PBEsol run on LiVPO5 in Pnma finished: magnetic moment = 0.12 μB per atom
HSE06 run on PbZrO3 in P21/m, -2.4% uniaxial strain along [010] finished: distance from lead to the furthest atom in its first coordination sphere = 2.320 Å, mean strain normal to the load axis = 0.560 %